Simulation summary

## parallel-stacked bilayer GaS halfway between the AbbA BccB and AbbA CaaC stackings, at +2% biaxial strain, sites lettered from the bottom, anions in capitals
optB86b-vdW results
remark: not checked against measurements
sliding energy measured from the AbbA BccB registry: 15.36 meV per unit cell
vdW gap d_vdW (atomic plane to atomic plane): 3.208 Å

## bilayer of GaSe-type GaInS2 (S-In-Ga-S from the bottom) on GaSe in AbbA AbbA stacking, sites lettered from the bottom, anions in capitals, strained to a common lattice
rev-vdW-DF2 results
remark: not checked against measurements; sensitive to the choice of valence shells
sliding energy measured from the AbbA BccB registry: 68.27 meV per unit cell
vdW gap d_vdW (atomic plane to atomic plane): 3.747 Å

## bilayer of GaSe-type GaInTe2 (Te-Ga-In-Te from the bottom) midway between AbbA BccB and AbbA CaaC stacking, sites lettered from the bottom, anions in capitals
HSE06-D3(BJ) on r2SCAN+rVV10 geometries results
remark: not checked against measurements; sensitive to the layer spacing, which this method didn't relax
sliding energy measured from the AbbA BccB registry: 39.74 meV per unit cell

## a bilayer of GaSe-type Ga2SSe (Se-Ga-Ga-S from the bottom) on GaSe with its upper layer shifted 7/12 of the cell's long diagonal from AbbA AbbA stacking, sites lettered from the bottom, anions in capitals, strained to a common lattice, AbbA BccB is at 1/3
r2SCAN+rVV10 results
remark: not checked against measurements
sliding energy measured from the AbbA BccB registry: 7.05 meV per unit cell
vdW gap d_vdW (atomic plane to atomic plane): 3.380 Å
electrostatic potential offset between vacuum plateaus (top minus bottom): -210.7 mV